Calculated properties

We ran harmonic transition-state theory on optB88-vdW//rev-vdW-DF2 on the reaction Ru(C6H6)(chd)* + O* → Ru(cyclo[CCHCHCHCHCH])(chd)* + OH* on Ru(0001) (chd: 1,3-cyclohexadiene) (remark: the same calculation in rev-vdW-DF2 missed its lab check on barriers) and found that its log10 of the forward rate constant in s⁻¹ (200 °C, per site at unit coverages) is -1.9, its log10 of the forward rate constant in s⁻¹ (300 °C, per site at unit coverages) is 0.6, its log10 of the forward rate constant in s⁻¹ (400 °C, per site at unit coverages) is 2.5 and its log10 of the backward rate constant in s⁻¹ (300 °C, per site at unit coverages) is -14.8.
When the reaction H2* → 2 H* on Mo(321) precovered with 7.2 C per nm² (1.11 nm² cell) is calculated with harmonic transition-state theory on rev-vdW-DF2 (remark: this method missed its lab check on clean surfaces' barriers; the surface itself rearranges), the log10 of the forward rate constant in s⁻¹ (200 °C) is 12.8, the log10 of the forward rate constant in s⁻¹ (300 °C) is 12.8, the log10 of the forward rate constant in s⁻¹ (400 °C) is 12.8, the log10 of the backward rate constant in s⁻¹ (300 °C, per site at unit coverages) is 6.7 and the log10 of the reaction probability per collision from the gas (300 °C, if the layer doesn't block it) is 0.0.